Crystal	Case	Functional	Remark	Adsorption energy of the intact molecule, negative when bound [eV]
W(110) (clean surface)	bis(acetylacetonato)dioxomolybdenum adsorbed on a full inhibitor layer of aniline (bound by aniline → C6H6N* + ½ H2; 2.7 per nm²), less one molecule per cell,, 1.48 nm² cell	optB88-vdW//r²SCAN+rVV10	not checked against measurements	-4.53
a-HfO<sub>2</sub> with a surface OH coverage of 6.7 per nm²	tetraisopropoxohafnium adsorbed on a full inhibitor layer of (dimethylamino)trimethylsilane (bound by SiMe3(NMe2) + H* → SiC3H9* + C2H7N; 2.5 per nm²), 1.19 nm² cell	HSE06-D3(BJ)//r²SCAN+rVV10	not checked against measurements; crowded by its periodic images; one patch of a glass that a learned potential made	-1.18
O-covered TiN(111) (1 ML O in the sites the next N layer would occupy), 1/3 of the O carrying H	tetraisopropoxohafnium adsorbed, 1.62 nm² cell	rev-vdW-DF2//r²SCAN+rVV10	not checked against measurements	-2.53
a-Al<sub>2</sub>O<sub>3</sub> with a surface OH coverage of 7.2 per nm²	MoCl5 adsorbed on a full inhibitor layer of (dimethylamino)dimethyl(3,3,3-trifluoropropyl)silane (bound by SiMe2(C2H4CF3)(NMe2) + H* → SiC5H10F3* + C2H7N; 1.8 per nm²), 1.11 nm² cell	rev-vdW-DF2//r²SCAN+rVV10	not checked against measurements; one patch of a glass that a learned potential made; the slab has a lower form	-0.54